First-principles data

Q: What does DFT-LDA give for a 2D sheet of GeGaSbTe<sub>4</sub> in #160 (1L nanosheet)?
A: The density of states within about 0.2 eV of the Fermi energy is 0.423 states/eV per atom.

Q: What does rVV10 give for a 2D sheet of SbNbSe<sub>4</sub> in #10 (1L nanosheet)?
A: The density of states within about 0.2 eV of the Fermi energy is 0.206 states/eV per atom.

Q: What does DFT (PBEsol) give for AuGaTe<sub>2</sub> in #156?
A: The density of states within about 0.2 eV of the Fermi energy is 0.334 states/eV per atom.

Q: What does DFT (PBEsol) give for a CoFe(11-20) slab in #187 (d<sub>slab</sub> = 8.6 Å) (remark: doubtful)?
A: The density of states within about 0.2 eV of the Fermi energy is 2.428 states/eV per atom.

Q: What does DFT (PBEsol) give for a (110)-oriented film of Au (gold) (ca. 9 Å thick)?
A: The density of states within about 0.2 eV of the Fermi energy is 0.322 states/eV per atom.

Q: What does PBEsol+D3(BJ) give for a 2D sheet of InSbTe<sub>3</sub> in #160 (3 monolayers) (remark: doubtful)?
A: The density of states within about 0.2 eV of the Fermi energy is 0.148 states/eV per atom.

Task: estimate the DFT (r2SCAN) result for the (101) surface of Ni2TlS2 in I4/mmm (3.6 Å film).
Answer: density of states within about 0.2 eV of the Fermi energy 0.619 states/eV per atom

Q: What does DFT (r2SCAN) give for a RuIr<sub>5</sub>(010) slab in #12 (d<sub>slab</sub> = 4.0 Å) (remark: doubtful)?
A: The density of states within about 0.2 eV of the Fermi energy is 1.154 states/eV per atom.

Task: estimate the DFT (r2SCAN) result for a (0001) film of VSi2 (about 10 Å thick, with Ta for the outermost V) (remark: doubtful).
Answer: density of states within about 0.2 eV of the Fermi energy 0.639 states/eV per atom

Task: estimate the DFT (PBE) result for W3Ge2Si4 in C2/m (remark: doubtful).
Answer: density of states within about 0.2 eV of the Fermi energy 0.117 states/eV per atom

Task: estimate the DFT (PBE) result for a NiCu<sub>2</sub>(010) slab in #71 (d<sub>slab</sub> = 9.0 Å) (remark: doubtful).
Answer: density of states within about 0.2 eV of the Fermi energy 0.784 states/eV per atom

Task: estimate the DFT (PBEsol) result for the (001) facet of Ti<sub>3</sub>O<sub>5</sub> (trititanium pentoxide) in #63 (d<sub>slab</sub> = 9.9 Å).
Answer: density of states within about 0.2 eV of the Fermi energy 0.475 states/eV per atom and largest single-site spin moment (m<sub>max</sub>) 0.000 μ_B